| formula | space group | case | functional | remark | mean in-plane stress, positive in tension [GPa] |
|---|---|---|---|---|---|
| scandium indium nitride (ScInN2) | R-3m | (0001) in-plane biaxial strain of -2% | GGA-PBE | - | -8.936 |
| hexagonal lanthanum oxysulfide | P-3m1 | (11-20) in-plane biaxial strain of -1.2% | LDA | - | -2.251 |
| ytterbium scandium silicide (YbScSi2) | Amm2 | (100) biaxial strain, ε∥ = +1.5%, ε⊥ = 0 | GGA-PBE | - | 2.449 |
| beta-GaAlO3 | - | (001) in-plane biaxial strain of +0.75% | GGA-PBEsol | doubtful | 2.865 |
| cubic perovskite potassium magnesium fluoride | Pm-3m | (110) in-plane biaxial strain of +1% | RPBE | - | 1.195 |
| intermetallic Mg5In | P-62m | (0001) in-plane biaxial strain of +0.8% | GGA-PBE | - | 0.488 |
| intermetallic Au2Cu2In3Sn | Pmm2 | (010) in-plane biaxial strain of -1% | GGA-PBE | - | -0.093 |
| chromium tungsten nitride (CrWN2) | P-6m2 | (0001) in-plane biaxial strain of -1.5% | GGA-PBEsol | doubtful | -11.94 |
| hafnium titanium oxide (HfTi3O8) | P2 | (001) biaxial strain, ε∥ = +2.25%, ε⊥ = 0 | GGA-PBE | - | 8.701 |
| K3B2Nb3O12 | P31m | (0001) biaxial strain, ε∥ = +2.4%, ε⊥ = 0 | GGA-PBEsol | - | 8.874 |
| TiSiO4 | C2 | +1% biaxial strain in the (001) plane | MACE-MPA-0 (machine-learned potential) | - | 0.706 |
| barium strontium hafnium oxide (BaSrHf2O6) | P4/mmm | (001) in-plane biaxial strain of +1% | GGA-PBE | - | 3.503 |